{"compound": "gaseous [Mg(OSiMe3)2]2", "method": "PBE0-D3(BJ)", "dipole moment [D]": 0.02, "HOMO energy [eV]": -7.29, "computed HOMO-LUMO gap [eV]": 6.19, "zero-point energy [kJ/mol]": 1214.8, "standard entropy at 298 K [J/(mol K)]": 975, "harmonic wavenumber of the strongest infrared band [cm-1]": 1076}
{"compound": "gaseous FeF2", "system": "name: iron difluoride", "method": "ωB97M-V without VV10//ωB97X-D3(BJ)", "dipole moment [D]": 0.00}
{"compound": "isolated neutral Mo–Cd atom pair", "system": "lowest electronic state found, positive when Cd carries the partial positive charge", "method": "scalar-relativistic r2SCAN", "dipole moment (2.4 Å apart) [D]": -0.37, "dipole moment (2.6 Å apart) [D]": -0.32, "dipole moment (2.8 Å apart) [D]": -0.24}
{"compound": "gaseous CH3CH(CH3)NCHCHNC(CH2)CH3", "method": "PBE0-D3(BJ)", "dipole moment [D]": 0.69, "HOMO energy [eV]": -6.80, "computed HOMO-LUMO gap [eV]": 5.03, "zero-point energy [kJ/mol]": 546.2, "standard entropy at 298 K [J/(mol K)]": 445}
{"compound": "gaseous NbCl5(OMe2)", "method": "PBE0-D3(BJ)", "dipole moment [D]": 4.32, "HOMO energy [eV]": -8.43, "computed HOMO-LUMO gap [eV]": 4.58, "zero-point energy [kJ/mol]": 234.7, "standard entropy at 298 K [J/(mol K)]": 502, "harmonic wavenumber of the strongest infrared band [cm-1]": 389}
{"compound": "gaseous BH(OEt)", "system": "name: ethoxohydridoboron", "method": "ωB97M-V without VV10//ωB97X-D3(BJ)", "dipole moment [D]": 1.95}
{"compound": "gaseous ZnCl2(NMe3)", "system": "name: dichloro(trimethylamine)zinc", "method": "ωB97M-V without VV10//ωB97X-D3(BJ)", "dipole moment [D]": 6.49}
{"compound": "gaseous BH(OH)", "system": "name: hydrido(hydroxo)boron", "method": "ωB97M-V without VV10//ωB97X-D3(BJ)", "dipole moment [D]": 1.36}
{"compound": "gaseous AgCl(NH3)", "method": "PBE0-D3(BJ)", "dipole moment [D]": 9.54, "HOMO energy [eV]": -6.81, "computed HOMO-LUMO gap [eV]": 5.35, "zero-point energy [kJ/mol]": 103.6, "standard entropy at 298 K [J/(mol K)]": 303, "harmonic wavenumber of the strongest infrared band [cm-1]": 1198}
{"compound": "gaseous MoOI2", "method": "ωB97X-D3(BJ)", "dipole moment [D]": 0.17}
{"compound": "gaseous Ta((CH3)3CN)(CH3NCH2)(N(CH3)2)2", "method": "ωB97X-D3(BJ)", "dipole moment [D]": 0.86}
{"compound": "an isolated pair of neutral Ne and Si atoms", "system": "lowest electronic state found, positive if the Si end is positive", "method": "scalar-relativistic r2SCAN", "dipole moment (0.1 Å apart) [D]": -0.81, "dipole moment (0.125 Å apart) [D]": -1.42, "dipole moment (0.15 Å apart) [D]": -1.79, "dipole moment (0.2 Å apart) [D]": -2.33, "dipole moment (0.25 Å apart) [D]": -2.77, "dipole moment (0.3 Å apart) [D]": -3.11}
{"compound": "gaseous P(nPr)Cl2", "method": "PBE0-D3(BJ)", "dipole moment [D]": 2.50, "HOMO energy [eV]": -7.40, "computed HOMO-LUMO gap [eV]": 6.44, "zero-point energy [kJ/mol]": 257.8, "standard entropy at 298 K [J/(mol K)]": 385, "harmonic wavenumber of the strongest infrared band [cm-1]": 515}
{"compound": "isolated neutral Mg–Hf atom pair", "system": "lowest electronic state found, positive when Hf carries the partial positive charge", "method": "scalar-relativistic r2SCAN", "dipole moment (0.25 Å apart) [D]": 0.59, "dipole moment (0.3 Å apart) [D]": 0.42, "dipole moment (0.35 Å apart) [D]": -0.12, "dipole moment (0.4 Å apart) [D]": -0.54, "dipole moment (0.45 Å apart) [D]": -1.13, "dipole moment (0.5 Å apart) [D]": -2.07}
{"compound": "gaseous GaC7H14N3, the monomer of Ga2(C5H8N3)2(Me)4 (C5H8N3 has SMILES C1CN2CC[N-]C2=N1)", "system": "from the crystal with space group P-1, 2 formula units per primitive cell, hypothetical packing copied from the Al analogue, an ordered model of a disordered crystal", "method": "rev-vdW-DF2", "dipole moment [D]": 2.78}
{"compound": "gaseous SiH3O", "system": "name: siloxy radical", "method": "ωB97M-V without VV10//ωB97X-D3(BJ)", "dipole moment [D]": 1.67}